With LDA, we obtain for Ca3Zr2TiN6 (C2/m) a calculated Eg (direct) of 0.909 eV.